Simulation summary

PBE predicts that a neutral W vacancy (V(W)) (next to 1 Mo, 1 Ta and 6 W) in Ta-W-Mo compound TaW5Mo2 (Pm, #6) (supercell of 32 atoms) has a near-Fermi-level density of states (DOS, window half-width ≈ 0.4 eV) of 0.537 states/eV per atom.

PBE gives a neutral Bi vacancy (V(Bi)) in CuBiOTe (P4/nmm, #129) (supercell of 32 atoms) a near-Fermi-level density of states (DOS, window half-width ≈ 0.4 eV) of 0.259 states/eV per atom.

AM05 predicts that a Cl substitutional on S (Cl(S)) in MoVS2Te2 (P-6m2, #187) (Cl doping level: 12.5%) has a near-Fermi-level density of states (DOS, window half-width ≈ 0.4 eV) of 0.652 states/eV per atom, a spin polarization P close to the Fermi level of -12.08 %, a total spin moment per cell of 3.751 μB and a largest on-site spin moment of 0.674 μB.

PBEsol gives a Sb substitutional on Zn (Sb(Zn)) in CuZnSTe (R3m, #160) (Sb doping level: 25%) a near-Fermi-level density of states (DOS, window half-width ≈ 0.4 eV) of 0.404 states/eV per atom.

PBE gives a Br substitutional on Se (Br(Se)) in ordered CdS0.5Se0.5 (R-3m, #166) (Br doping level: 25%) (remark: doubtful) a near-Fermi-level density of states (DOS, window half-width ≈ 0.4 eV) of 0.096 states/eV per atom.

r²SCAN+SOC gives BAlSb2 (R3m, #160) a near-Fermi-level density of states (DOS, window half-width ≈ 0.4 eV) of 0.053 states/eV per atom.

PBEsol gives the Th-Sc compound ThSc3 (Pm-3m, #221) (remark: doubtful) a near-Fermi-level density of states (DOS, window half-width ≈ 0.4 eV) of 1.460 states/eV per atom and a ΔE_mix vs. Fm-3m Th and Fm-3m Sc of -1.805 meV atom⁻¹.

LDA gives neutral antisite Si on the C sublattice (Si(C)) (site 3 of 3) in SiC (C2, #5) (supercell of 30 atoms) a near-Fermi-level density of states (DOS, window half-width ≈ 0.4 eV) of 0.162 states/eV per atom.

PBE predicts that a S substitutional on C (S(C)) in Nb2C (niobium carbide) (P-3m1, #164) (S doping level: 11.1%) has a near-Fermi-level density of states (DOS, window half-width ≈ 0.4 eV) of 0.495 states/eV per atom.

PW91 predicts that a neutral C vacancy (V(C)) in Hf2CSn MAX phase (supercell of 32 atoms) has a near-Fermi-level density of states (DOS, window half-width ≈ 0.4 eV) of 0.432 states/eV per atom.

PBEsol gives a Sr substitutional on Ba (Sr(Ba)) in Ba-Au compound BaAu5 (P6/mmm, #191) (substitution level 1/6) (remark: doubtful) a near-Fermi-level density of states (DOS, window half-width ≈ 0.4 eV) of 0.356 states/eV per atom.

PBE+D3(BJ) predicts that an As substitutional on S (As(S)) (next to 3 Ta) in TaMoS4 (tantalum molybdenum sulfide) (P-6m2, #187) (As doping level: 2.78%) has a near-Fermi-level density of states (DOS, window half-width ≈ 0.4 eV) of 0.323 states/eV per atom.